First-principles data

At the vdW-DF2 level, CH8N4O4Se (space group P-1) (at the lattice parameters of CH8N4O4S) (remark: doubtful) shows a hole conductivity effective mass (directional harmonic mean) of 4.931 m_e.
According to DFT (LDA), K2MnCl4Br2 (space group I4/mmm) (-1.2% uniaxial strain parallel to [001]) has a maximum local spin moment of 2.781 Bohr magnetons, a MAE (positive for easy axis) of -0.056 meV atom⁻¹, a MAE per unit volume (positive for easy-axis anisotropy) of -0.345 MJ/m³ and an orbital moment of the most magnetic element of -0.001 Bohr magnetons.